Calculated properties

Formula & Space group & Theory & Remark & Energy of mixing from K2NaTiOF5 and Rb2NaTiOF5 in the I4mm structure [meV/atom] \\
\hline
RbKNaTiOF5 & Imm2 & hybrid DFT (HSE06) & doubtful: it includes the strain energy of another functional's geometry & 1.630 \\